## Ru2ScNaO6 (space group I-42m, No. 121)
optB86b-vdW results
DOS near EF (about ±0.2 eV): 0.630 states/eV per atom

## HgZnNa2Br6 (space group P4/mmm, No. 123), at 4.5 GPa
PBEsol results
DOS near EF (about ±0.2 eV): 0.059 states/eV per atom